Calculated properties

Crystal & Symmetry & Case & Method & Remark & Result & measured \\
\hline
GaSn & I-4m2, tetragonal & - & PBE & - & D(E) averaged from about 0.4 eV below to about 0.4 eV above EF 0.552 states/eV per atom & - \\
FeCo & - & (110)-oriented slab, approx. thickness 8 Å, Ni instead of the outermost Co & PBEsol & - & vacuum work function 4.84 eV & - \\
ordered In0.6Al0.4As & Cm, monoclinic & P dopant on an As site (site 2 of 5), on 1 of 15 sublattice sites & PBE & doubtful: it includes the strain energy of another functional's geometry & substitution energy E_sub -0.10 eV & - \\
InGaSSe & R3m & sheet, 2 layers & PBE+D3 & - & CBM depth below vacuum 4.61 eV & - \\
NbCo2Al & P4/mmm, tetragonal & (110) slab, thickness t = 7.9 Å & PBE & - & surface formation energy 2.31 J/m^2 & - \\
ordered InSe0.75S0.25 & Pm, monoclinic & - & MACE-MPA-0+D3(BJ) (machine-learned potential) & - & formation energy -0.53 eV atom⁻¹ & - \\
6H-SiC & P63mc & As substituting for C (site 2 of 3), 4.17% As & PBEsol & - & lattice parameter a 3.109 Å; c-axis length 15.26 Å; average of the 4 shortest interatomic distances from the doping site 2.213 Å; relative variation of the volume per atom 3.066 % & - \\
TiCoGe & P31m, trigonal & - & PBEsol & - & net magnetization 0.04 μ_B/atom & - \\
berndtite (stannic sulfide) & P-3m1, trigonal & freestanding sheet, 2 monolayers & r2SCAN & - & CBM depth below vacuum 5.36 eV & SnS2 (P-3m1): electron affinity = 4.24 eV \\
TiSiC2 & P3m1, trigonal & N dopant on a C site (site 6 of 6), on 1 of 24 sublattice sites & MACE-MPA-0 (machine-learned potential) & - & substitution energy E_sub -2.84 eV & - \\
WC-type tantalum monoarsenide & - & - & PBEsol & - & lattice parameter a 3.375 Å; c-axis length 3.460 Å; mass per unit volume 12.45 g/cm³; average nearest-neighbor distance 2.605 Å; minimum atomic pair distance r_min 2.605 Å & - \\
HfWN2 & P-6m2, hexagonal & (11-20) slab, thickness t = 5.9 Å & PBEsol & - & vacuum work function 3.83 eV & - \\
Pb2HfSnO6 & Pmm2, orthorhombic & - & PBE & - & lattice parameter a 4.148 Å; b 8.244 Å; c-axis length 4.208 Å; mass per unit volume 9.321 g/cm³; average nearest-neighbor distance 2.153 Å; avg. distance from Hf to its 6 NNs 2.091 Å & - \\
Mn6CuAlC2 & P4/mmm, tetragonal & Fe dopant on a Mn site (site 1 of 3), on 1 of 24 sublattice sites & PBEsol & - & D(E) averaged from about 0.4 eV below to about 0.4 eV above EF 0.893 states/eV per atom; spin polarization around the Fermi energy -14.99 %; total spin magnetic moment of the cell 39.8 Bohr magnetons; largest on-site spin moment 2.247 Bohr magnetons & - \\
lanthanum yttriate (LaYO3) & C2/m, monoclinic & (001) slab, thickness t = 22.9 Å & HSE06 & - & valence band maximum below the vacuum level 5.85 eV & - \\
ZrTi2 & P-6m2, hexagonal & - & r2SCAN & - & D(E) averaged from about 0.4 eV below to about 0.4 eV above EF 1.067 states/eV per atom & - \\